{"compound": "amorphous InGaZnO4 (cooled at 3 K/ps)", "system": "Ga atom (bonded to 5 O; 3.26 Å from the defect) at interstitial H (charge -1; as a hydroxyl; nearest metals Zn at 2.4 Å, Ga at 2.5 Å, In at 2.6 Å, In at 2.7 Å and Zn at 3.0 Å)", "method": "HSE06 on r²SCAN geometries", "remark": "such values missed their lab check; a learned potential made the glass; it may ionize in a larger cell; metals trap two of the electrons, and in HSE06 such forms are almost never as stable as charge +1; includes a lasting rearrangement of the glass", "⁷¹Ga quadrupolar coupling constant C_Q [MHz]": -20.2}